Calculated properties

| compound | space group | case | theory | remark | result |
|---|---|---|---|---|---|
| gaseous SBr⁺ | - | cation of: sulfur monobromide | ωB97M-V//ωB97X-D3(BJ) | - | multiplicity of the electronic ground state 3 |
| rearranged, initially bare monoclinic HfO₂(001) surface in which 2.8 O atoms per nm² have each been replaced by 2 F | - | reaction O(surface) + F2(g) → 2 F(surface) + 1/2 O2(g), 1.05 nm^2 surface supercell | r2SCAN+rVV10 | not checked against measurements | integral reaction energy at this coverage, averaged from zero coverage -6.03 eV |
| SbOBr → SbBr + O (gas phase) | - | - | ωB97M-V//ωB97X-D3(BJ) | not checked against measurements | bond strength (BDE, 0 K) 4.28 eV |
| gaseous SnH2(OMe)2 | - | name: dihydridodimethoxotin | ωB97X-D3(BJ) | - | zero-point vibrational energy 2.652 eV |
| gas-phase dissociative electron attachment e⁻ + ScCp2 → ScCp⁻ + Cp | - | - | ωB97M-V//ωB97X-D3(BJ) | not checked against measurements | minimum energy thermochemically required for the reaction at 0 K 3.90 eV |
| P42/nmc-phase ZrO₂ with 4.69% O-site vacancies left uncompensated | - | variable-cell relaxation to zero stress, Zr₃₂O₆₁ supercell | HSE06 | the same calculation in r2SCAN+rVV10 missed its lab check | average clamped static dielectric constant 48.4; lowest principal clamped static permittivity ε^S 18.8; intermediate principal value of the clamped static dielectric tensor 60.4; largest eigenvalue of the static dielectric tensor at fixed strain 66.0 |
| a-SiC:H with 42 at.% H (modeled as Si₄₀C₄₄H₆₀) | - | reaction Si-Si + H2 → Si-H + H-Si of one molecule with one Si-Si bond, at one 2.4 Å bond picked for a low transition state, with the attacked Si bonded to 3 C and 1 Si, and the leaving Si to 3 C and 1 Si at angles of 96°, 101° and 118° to the bond, with the molecule beside it, before it reacts | r2SCAN+rVV10 | the glass is a bond-switching model | r(Si_attacked···Si_leaving) 2.40 angstrom; Si–H distance (attacked atom to the molecule's attacking atom) 5.34 angstrom; H(attacking)–H(transferred) distance 0.75 angstrom; leaving Si–transferred H separation 5.69 angstrom |
| amorphous InGaZnO4 of low density (5.24 g/cm³) | - | O atom (bonded to 3 In and 1 Zn; 4.00 Å from the defect) at interstitial H (charge -1; as a hydroxyl; nearest metals In at 2.6 Å, In at 2.6 Å, Ga at 2.7 Å, Ga at 2.8 Å and In at 2.8 Å) | r2SCAN | such values missed their lab check; a learned potential made the glass; metals trap two of the electrons, and in HSE06 such forms are almost never as stable as charge +1 | ¹⁷O quadrupole coupling C_Q (eQV_zz/h) -2.63 MHz; EFG asymmetry parameter η 0.76 |
| silicon at the coincidence-lattice interface of ruthenium (0001) with the titanium-terminated (111) face of TiN | - | Γ = 1/1.01 atoms/nm², 16:13 interface supercell, twisted by 13.9°, TiN lattice strained 0.3% and 0.3% | r2SCAN | this method missed its lab check; an idealized interface, with no sites tried inside the TiN; the conductor would break within itself first | Rice-Wang ΔW_sep per solute, solute retained on the cleaved TiN surface (< 0 embrittling) 0.68 eV; change in work of separation per unit area, solute on the TiN fracture surface 0.11 J m⁻² |
| Al3Li | Pm-3m | interstitial Al, Al-Al dumbbell on Al's site, oriented about ⟨001⟩ | r2SCAN + dilute-defect thermodynamics | not checked against measurements | effective defect formation energy E_f,eff from the local Arrhenius slope of concentration at 300 °C, stoichiometric compound 2.49 eV; effective formation energy at 300 °C with 0.2 at.% excess Al 2.46 eV; effective formation energy at 300 °C with 0.2 at.% excess Li 2.51 eV |
| F-transfer step from adsorbed SiFCH₃ to the Ir(111) surface, SiFCH₃* → SiCH₃* + F* | - | - | rev-vdW-DF2 | not checked against measurements | reaction energy with each species adsorbed separately 1.05 eV |
| (001) facet of polar orthorhombic Hf₀.₅Zr₀.₅O₂ (space group Pca21) | - | polar axis c, with water at a chemical potential of -1.5 eV from a free molecule's energy at 0 K, lowest termination found, mean of both sides, with H⁺ taken off on the polarization's positive face and H⁺ added on its negative one | r2SCAN+rVV10 | not checked against measurements | water coverage 7.6 H2O per nm² |
| amorphous In-Ga oxide (In:Ga = 3:1) | - | O atom (neighbours Ga at 1.81 Å (which has 4 O), In at 2.06 Å (5 O), In at 2.37 Å (6 O); 2.35 Å from the defect) at interstitial H (charge -1; as H on metal; nearest metals In at 1.8 Å, In at 2.0 Å, Ga at 2.8 Å, In at 3.0 Å and Ga at 3.1 Å) | r2SCAN ΔSCF | not checked against measurements; a learned potential made the glass; usually not the lowest form at this charge; without the cell's charged background, about 0.2 eV higher per unit of positive charge | O 1s binding energy relative to the average for oxygen in the defect-free film -0.55 eV |
| reactant complex of the gas-phase ligand exchange Rh(C2H4)2(acac) + Al(CH3)3 → Rh(C2H4)2(CH3) + Al(acac)(CH3)2 | - | singlet; acac: acetylacetonate | PW6B95-D3(BJ)//ωB97X-D3(BJ) | not checked against measurements | relative enthalpy at 298 K (vs. separated reactants) -65.7 kJ/mol |
| NH₃* + O* -> NH₂* + OH* on Al/Ir-terminated IrAl (110) | - | - | rev-vdW-DF2 | not checked against measurements | reaction energy with each species adsorbed separately 0.19 eV |
| the second transition state in the aqueous cleavage of the Si-Si bond of SiH-Si under the dimer of a nine-atom cage cut from Si(100) and capped with H (a cluster model of silicon) by water | - | 3 further explicit waters, in pure water, direct path with no adduct; at this point: 2 H transfers | B3LYP-D4/C-PCM | - | internuclear distance of the scissile Si–Si bond to the leaving group 3.910 angstrom; absolute value of the imaginary frequency 1015 1/cm |
| the aqueous cleavage of the Ge-H bond of Ge(GeH3)2(SiH3)-H (a cluster model of SiGe) by F⁻ | - | 3 further explicit waters, etchant at 1 mol/L, direct path with no adduct | ωB97M-V/SMD//B3LYP-D4 | this method missed its lab check; ωB97M-V's barriers for Ge and SiGe are far above those from measured etch rates | gas-phase electronic contribution to ΔG‡ at 25 °C 65.3 kJ/mol; implicit solvation contribution to the free energy barrier at 25 °C 57.3 kJ/mol; contribution of the zero-point energy change to the free energy of activation at 25 °C -3.0 kJ/mol; thermal enthalpy term in the activation free energy at 25 °C -0.9 kJ/mol; −TΔ‡S (25 °C) 57.8 kJ/mol |
| a Ga dangling bond (backed by two As and one O) near the interface of Al2O3 on cation-terminated In0.5Ga0.5As(001) | - | 0.5 Å into the In0.5Ga0.5As from interface 2, the lower cation-terminated (001) face of In0.5Ga0.5As against Al2O3, total charge 0, reaction: Ga-H + H2O → Ga-OH + H2 | r2SCAN+rVV10 + transition-state theory with a kT/h prefactor | one path at one site in one model; an end point may not be fully relaxed; more than one step, with one saddle converged; not checked against measurements | log10 of the ZPE-corrected forward rate constant in s⁻¹ at 125 °C 3.5; log10 of the ZPE-corrected forward rate constant in s⁻¹ at 400 °C 7.6 |
| adsorbed GeI₄ on bare Cu(111) | - | coverage 1.14 per nm², reacted: split into GeI (on Cu) and 3 × I (on Cu), 3 Ge-I bonds opened | vdW-DF2 | - | min. d(Ge–Cu), adsorbate Ge to surface Cu 2.49 angstrom |
| hydroxylated ZrO₂(1̄11) in the monoclinic phase, with 4.5 bridging OH/nm² | - | reaction O-H* + Hf(NMe2)4 → O-Hf(NMe2)3* + HNMe2 (Hf(NMe2)4 = tetrakis(dimethylamido)hafnium) at a full inhibitor layer of acetic acid (bound by AcOH + OH* → C2H3O2* + H2O; 4.5 per nm²), less one molecule per cell,, simulation cell cross-section 1.33 nm² | rev-vdW-DF2//r2SCAN+rVV10 | not checked against measurements; from a constrained structure, not a true saddle | ETS relative to the separated reactants -0.83 eV; ETS(inhibited) − ETS(uninhibited), each at its best site 1.05 eV |
| cobalt (Co) | Fm3̄m, cubic | substitutional Ti (Ti_Co) | RPBE | this method missed its lab check | change in defect formation energy at -1.5% volumetric strain under hydrostatic deformation 68 meV; change in defect formation energy at +1.5% volumetric strain under hydrostatic deformation -66 meV; ΔEf at -2% biaxial strain in the (111) plane 134 meV; ΔEf at +2% biaxial strain in the (111) plane -125 meV; formation energy relative to the unstrained crystal at -1% strain under [100] uniaxial stress 12 meV; formation energy relative to the unstrained crystal at +1% strain under [100] uniaxial stress -12 meV |
| non-crystalline In–Ga–Zn oxide with [In]:[Ga]:[Zn] = 1:1:2 | - | O atom (bonded to 2 Ga and 1 Zn; 2.65 Å from the defect) at interstitial H (charge +1; as a hydroxyl; nearest metals Ga at 2.4 Å, Zn at 2.6 Å, Zn at 2.8 Å, Ga at 2.8 Å and In at 3.0 Å) | LAK on r2SCAN geometries | such values missed their lab check; a learned potential made the glass | ¹⁷O quadrupole coupling C_Q (eQV_zz/h) 5.42 MHz |
| gas-phase reaction TiF4 + SiH4 → TiHF3 + SiH3F | - | - | ωB97M(2)//PBE0-D3(BJ) | not checked against measurements | enthalpy of activation, ΔH‡, at T = 298 K for a single step, with separated reactants as the zero of enthalpy 110.3 kJ/mol |
| CHC(CF₃)O* + O* → CC(CF₃)O* + OH* on Ru(0001) | - | - | r2SCAN+rVV10//rev-vdW-DF2 | the same calculation in rev-vdW-DF2 missed its lab check | E_act vs. separately adsorbed reactants 1.70 eV |